When CsF6HfRb [No. 156] is calculated with LAK, the electron effective mass is 0.58 mₑ. When N5Nb3V2 [No. 38] (+2% biaxial strain parallel to (100)) is calculated with GGA-PBEsol, the density of states within about 0.2 eV of the Fermi energy is 0.171 states/eV per atom, the elastic strain energy is 17.82 meV per atom and the average in-plane normal stress (+ tensile, − compressive) is 14.36 GPa. We ran GGA-PBEsol on IrNi3Si8 [No. 65] and found that its mean atomic volume is 13.6 Å³/atom. Experimentally, Mn4N (Pm-3m) has a saturation moment per atom of 0.24 μB. When Mn4N [Pm-3m] is calculated with WC (remark: doubtful), the net spin moment is 0.31 μB/atom.